1. amorphous (ZrO2)0.75(BaO)0.25: r²SCAN with HSE06's shift (remark: a learned potential made the glass) calculated Tauc optical gap 5.16 eV, real part of the refractive index at 633 nm 2.061
2. amorphous (SnO2)0.793(In2O3)0.117(WO3)0.089: r²SCAN with HSE06's shift (remark: a learned potential made the glass) calculated Tauc optical gap 2.70 eV, real part of the refractive index at 633 nm 2.083
3. amorphous (Al2O3)0.269(La2O3)0.269(SiO2)0.462: r²SCAN+rVV10 (remark: a learned potential made the glass) mass density 4.174 g/cm3, E-modulus 81.2 GPa, average cation CN 5.12, mean bond length 2.088 Å, E_form -3.37 eV atom⁻¹
4. ZrAlHfLaOxNy glass (Zr:Al:Hf:La = 64:17:14:5, O:N = 62:38): DFT-r2SCAN (remark: a learned potential made the glass) dielectric constant κ (static) 23.1
5. amorphous Ge40Se40S20: r²SCAN+rVV10 (remark: a learned potential made the glass) mass density 4.075 g/cm3, E-modulus 23.5 GPa, mean coordination number 2.74, mean bond length 2.365 Å, E_form -0.200 eV atom⁻¹
6. amorphous Ge23As18Se41Te18: DFT-r2SCAN (remark: a learned potential made the glass) dielectric constant κ (static) 11.9
7. amorphous Ge48Te14Se38: r²SCAN with HSE06's shift (remark: a learned potential made the glass) real part of the refractive index at 1550 nm 3.737
8. amorphous Si18Te28.7Se53.3: DFT-HSE06 (remark: a learned potential made the glass) calculated bandgap energy with band tails omitted 1.92 eV
9. amorphous (Y2O3)0.439(ZrO2)0.561: r²SCAN+rVV10 (remark: a learned potential made the glass) mass density 5.221 g/cm3, E-modulus 122 GPa, average cation CN 6.27, mean bond length 2.226 Å, E_form -3.77 eV atom⁻¹
10. amorphous (Al2O3)0.418(SiO2)0.34(HfO2)0.241: r²SCAN with HSE06's shift (remark: a learned potential made the glass) calculated Tauc optical gap 6.11 eV, real part of the refractive index at 633 nm 1.706
11. amorphous Zr53La26Ti12Si9 oxide: r²SCAN with HSE06's shift (remark: a learned potential made the glass) calculated Tauc optical gap 4.73 eV, real part of the refractive index at 633 nm 2.110
12. amorphous Ge26Se74: r²SCAN+rVV10 (remark: a learned potential made the glass) mass density 4.145 g/cm3, E-modulus 13.4 GPa, mean coordination number 2.52, mean bond length 2.375 Å, E_form -0.152 eV atom⁻¹
13. amorphous B76H24 (at.%, 2.115 g/cm3): r²SCAN+rVV10 (remark: a learned potential made the glass) E-modulus 248 GPa, mean coordination number 6.15, mean bond length 1.765 Å, E_form 0.132 eV atom⁻¹, scalar pressure 11 GPa
14. amorphous (La2O3)0.136(TeO2)0.864: DFT-r2SCAN (remark: a learned potential made the glass) dielectric constant κ (static) 20.3
15. amorphous (La2O3)0.536(HfO2)0.4(Ta2O5)0.064: DFT-r2SCAN (remark: a learned potential made the glass) dielectric constant κ (static) 24.8
16. amorphous Al48Hf33Ti19 oxide: DFT-r2SCAN (remark: a learned potential made the glass) dielectric constant κ (static) 14.5